Calculated properties

* second transition state in the aqueous cleavage of the Si-O bond of Si(OSiH3)(CH3)2-OSiH3 (a cluster model of a low-k organosilicate) by HF with HCl, 3 further explicit waters, etchant at 1 mol/L, its parts already together, associative path; at this point: Si-O breaks: ωB97M-V/SMD//B3LYP-D4 Si-O Wiberg bond order (bond to the leaving group) 0.18, IAO charge on the central Si atom 1.72 e, intrinsic atomic orbital (IAO) charge of the departing oxygen -0.88 e
* the reaction HF* → F* + H* on Si-terminated Mo3Si(110) precovered with 17.7 F per nm², 1.35 nm² cell: harmonic transition-state theory on optB88-vdW//rev-vdW-DF2 (remark: the same calculation in rev-vdW-DF2 missed its lab check on clean surfaces' barriers; the surface itself rearranges; the barrier may be too high, as the path starts above the reactants' lowest state; the layer rearranges into a higher form than its reference, and a lower one may exist) log10(k$_f$/s⁻¹) at 200 °C -9.2, log10(k$_f$/s⁻¹) at 300 °C -5.7, log10(k$_f$/s⁻¹) at 400 °C -3.3
* cleavage of CH$_3$CCH* into CH$_3$CC* and H* on the Al/Cu-terminated (101) surface of θ-phase CuAl$_2$: harmonic transition-state theory on optB88-vdW//rev-vdW-DF2 (remark: the same calculation in rev-vdW-DF2 missed its lab check on barriers) log10(k$_f$/s⁻¹) at 200 °C -3.6, log10(k$_f$/s⁻¹) at 300 °C -0.6, log10(k$_f$/s⁻¹) at 400 °C 1.5, log10 of the backward rate constant in site⁻¹ s⁻¹ at 300 °C and unit coverages 4.8, log10 of the reactive sticking probability at 300 °C -1.3
* monoclinic ZrO$_2$, scandium–nitrogen complex (Sc$_\text{Zr}$–N$_\text{O}$), charge -1, spin 1/2, on the O site with 4 Zr at a mean 2.21 Å, about C1 symmetry, nucleus: N with 3 Zr at 2.15 to 2.21 Å and 1 Sc at 2.56 Å, part of the defect and with the most spin: r²SCAN on HSE06 geometries (remark: this charge is never the stable one) quadrupolar coupling constant C$_Q$ for nitrogen-14 5.95 MHz, integrated spin magnetization in the atom's Voronoi volume 0.784 electrons